DFT results

Within SOGGA, orthorhombic Ta₃Nb₃W₄Mo₄ [Cmmm] is found to have a theoretical energy gap of 0.00 eV.
beta-molybdenum monoboride (+0.8% strain applied along the [010] axis) was studied in r²SCAN+D3(BJ)-ATM (remark: doubtful: the k-mesh, or the interpolation on it, may be too coarse), where its electronic DOS in a window of about ±0.2 eV centered on the Fermi energy equals 0.433 states/eV per atom and its average Fermi velocity equals 5.973 10⁵ m/s.
Within HSE06, tetragonal SrNbNO₂ [P4mm] is found to have a theoretical energy gap of 3.14 eV. When SrNbNO2 (perovskite) is measured, the optical gap is 1.8 eV.
Within r²SCAN+D3(BJ), monoclinic C₆H₃F₃ [C2/c] (at a pressure of 6 GPa) is found to have a conduction-band effective mass of 2.86 m0.